{"formula": "MnGe3SSe3", "sg": "Cm, No. 8", "xc": "PBEsol+U", "remark": "not the ground state; doubtful: the gap is so narrow that the bands may be inverted", "direction-averaged hole mass mh (harmonic mean) [m0]": 0.119}
{"formula": "SnZrPb2O6", "sg": "Pmm2, No. 25", "case": "-1% biaxial strain in the (001) plane", "xc": "WC", "remark": "doubtful", "direction-averaged hole mass mh (harmonic mean) [m0]": 1.227}
{"formula": "Sc2YLa3O9", "sg": "P3m1, No. 156", "case": "on the lattice of La3YLu2O9", "xc": "PBEsol", "direction-averaged hole mass mh (harmonic mean) [m0]": 3.994}
{"formula": "MgPb2Hg2Te5", "sg": "Imm2", "xc": "TPSS", "direction-averaged hole mass mh (harmonic mean) [m0]": 0.601}
{"formula": "Pb3MgS2Se2", "sg": "R3m, No. 160", "xc": "OFR2", "direction-averaged hole mass mh (harmonic mean) [m0]": 0.197}
{"formula": "C7H7NO2S4", "sg": "P2_1/c, No. 14", "case": "at 2 GPa", "xc": "rVV10", "remark": "doubtful", "direction-averaged hole mass mh (harmonic mean) [m0]": 4.585}
{"formula": "AlNa2BO4", "sg": "I-4, No. 82", "xc": "PBEsol", "remark": "doubtful", "direction-averaged hole mass mh (harmonic mean) [m0]": 2.485}
{"formula": "AlN", "sg": "Fm-3m, No. 225", "case": "+1.5% uniaxial strain along [001]", "xc": "rVV10", "direction-averaged hole mass mh (harmonic mean) [m0]": 0.611, "E_strained − E_unstrained [meV per atom]": 1.651, "applied uniaxial stress (σ > 0 for tension) [GPa]": 4.068}